DFT results

Within vdW-DF-C09, orthorhombic K-Au-Sn compound KAu₃Sn₃ [Pmmn, no. 59] is found to have a D(E) averaged from about 0.4 eV below to about 0.4 eV above EF of 0.334 states/eV per atom.

Within HSE06+D3(BJ), triclinic HfZr₂Se₂Te₄ [P1, no. 1] is found to have a D(E) averaged from about 0.4 eV below to about 0.4 eV above EF of 0.121 states/eV per atom.

A copper-for-ruthenium substitution (CuRu) (site 3 of 4) in trigonal Ru-Co-Ni compound Ru₄Co₇Ni [P3m1, no. 156] (x_Cu = 25%) was studied in DFT (PBEsol), where its D(E) averaged from about 0.4 eV below to about 0.4 eV above EF equals 1.152 states/eV per atom, its near-EF spin polarization equals -17.35 %, its total magnetic moment per cell equals 9.652 Bohr magnetons and its highest spin moment of any atom equals 1.726 Bohr magnetons.

Within hybrid DFT (HSE06), monoclinic Ba₃Sr₃Ir₃Al₂Ga [Cm, no. 8] is found to have a D(E) averaged from about 0.4 eV below to about 0.4 eV above EF of 0.655 states/eV per atom and a ΔH_mix relative to BaSrIrGa (R3m) and BaSrIrAl (R3m) of -2.383 meV atom⁻¹.

A gallium-for-gold substitution (GaAu) in monoclinic Ti-Au compound TiAu₄ [C2/m, no. 12] (sublattice concentration 1/24) was studied in HISS, where its D(E) averaged from about 0.4 eV below to about 0.4 eV above EF equals 0.372 states/eV per atom.

Within DFT (r2SCAN), a neutral Mg vacancy in BaCa6Mg2 [P4/mmm] (36-atom cell) is found to have a D(E) averaged from about 0.4 eV below to about 0.4 eV above EF of 1.120 states/eV per atom.

Within rev-vdW-DF2, a neutral Al-on-Mg antisite in Mg3Y3Zn2Al [P31m] (27-atom cell) is found to have a D(E) averaged from about 0.4 eV below to about 0.4 eV above EF of 0.659 states/eV per atom.

Within DFT (r2SCAN), a chromium-for-titanium substitution (CrTi) in C15 TiCo₂ (sublattice concentration 1/8) is found to have a D(E) averaged from about 0.4 eV below to about 0.4 eV above EF of 1.001 states/eV per atom, a near-EF spin polarization of -34.22 %, a total magnetic moment per cell of 20.28 Bohr magnetons and a highest spin moment of any atom of 3.136 Bohr magnetons.

Within vdW-DF-cx, trigonal Ti₄CSb₂P [P3̄m1, no. 164] is found to have a D(E) averaged from about 0.4 eV below to about 0.4 eV above EF of 0.626 states/eV per atom.

A lanthanum-for-scandium substitution (LaSc) (next to 1 Co, 4 Rh, 6 Sc and 3 Zn) in rhombohedral Sc-Rh-Co-Zn compound Sc₄Rh₂CoZn [R3̄m, no. 166] (sublattice concentration 1/16) was studied in optB88-vdW, where its D(E) averaged from about 0.4 eV below to about 0.4 eV above EF equals 0.577 states/eV per atom.

A calcium-for-yttrium substitution (CaY) in tetragonal yttrium silver silicide (YAg₂Si₂) [I4/mmm, no. 139] (sublattice concentration 1/5) was studied in HISS, where its D(E) averaged from about 0.4 eV below to about 0.4 eV above EF equals 0.182 states/eV per atom.

A neutral Ge vacancy in Sc4GeS2 [P21/m] (28-atom cell) was studied in DFT (r2SCAN), where its D(E) averaged from about 0.4 eV below to about 0.4 eV above EF equals 0.637 states/eV per atom.